DFT results

$\mathrm{Na_{i}}$ in cubic BN [F$\bar{4}$3m] (N$_{defect}$ = 1e20 cm^-3, charge state +1, free-carrier scattering omitted) was studied in r2SCAN + T-matrix and Boltzmann transport (remark: this method missed its lab check on dopants that give free carriers; the defect's scattering is probably a little low), where its lattice thermal conductivity (LTC) at T = 200 K equals 579 W/mK, its lattice thermal conductivity (LTC) at T = 400 K equals 247 W/mK and its lattice thermal conductivity (LTC) at T = 600 K equals 203 W/mK.